Computed values

When Zn₁₀Co₃ (Fmm2, no. 42) is calculated with DFT-r2SCAN, the resistivity times mean free path along worst axis is 25.7 ×10⁻¹⁶ Ω m² and the spin polarisation of current is 88 %.

We ran DFT-r2SCAN on Cu₂AsSe₃ (Fdd2, no. 43) and found that its resistivity times mean free path along worst axis is 69.7 ×10⁻¹⁶ Ω m².

When GaMn₂N (C2/m, no. 12) is calculated with DFT-r2SCAN, the resistivity times mean free path along worst axis is 21.8 ×10⁻¹⁶ Ω m².

We ran DFT-r2SCAN on AlCu₃Y₂ (P6₃/mmc, no. 194) and found that its resistivity times mean free path along worst axis is 15.9 ×10⁻¹⁶ Ω m².

When Sc6MgRu5 (Immm) is calculated with DFT-r2SCAN, the resistivity times mean free path along worst axis is 14.1 ×10⁻¹⁶ Ω m².

We ran DFT-r2SCAN on AlAu₆Ag₃ (P2₁/m, no. 11) and found that its resistivity times mean free path along worst axis is 14.4 ×10⁻¹⁶ Ω m².

We ran r2SCAN+rVV10 on IrSr₂P (Amm2, no. 38) and found that its resistivity times mean free path along worst axis is 158 ×10⁻¹⁶ Ω m².

When Ni4GeSi (Pnma) is calculated with DFT-r2SCAN, the resistivity times mean free path along worst axis is 28.7 ×10⁻¹⁶ Ω m².

When CaIrP (Pmc21) is calculated with DFT-r2SCAN, the resistivity times mean free path along worst axis is 45.4 ×10⁻¹⁶ Ω m².

We ran DFT-r2SCAN on InAu₄Ti₃ (P4/mmm, no. 123) and found that its resistivity times mean free path along worst axis is 15.9 ×10⁻¹⁶ Ω m² and its spin polarisation of current is -7 %.

When W₃Nb₃Ta₂ (Immm, no. 71) is calculated with DFT-r2SCAN, the resistivity times mean free path along worst axis is 9.28 ×10⁻¹⁶ Ω m².

We ran DFT-r2SCAN on In₄AgBa (Cmcm, no. 63) and found that its resistivity times mean free path along worst axis is 26.2 ×10⁻¹⁶ Ω m².

When La12InGa5 (Immm) is calculated with DFT-r2SCAN, the resistivity times mean free path along worst axis is 69.8 ×10⁻¹⁶ Ω m².

When Sc₈CN₃S₃ (R3̄m, no. 166) is calculated with DFT-r2SCAN, the resistivity times mean free path along worst axis is 33.6 ×10⁻¹⁶ Ω m².

We ran DFT-r2SCAN on CuPd₄Sc (Cmmm, no. 65) and found that its resistivity times mean free path along worst axis is 19.6 ×10⁻¹⁶ Ω m².

We ran DFT-r2SCAN on Pd₅Co₃ (Cmmm, no. 65) and found that its resistivity times mean free path along worst axis is 11.3 ×10⁻¹⁶ Ω m² and its spin polarisation of current is 57 %.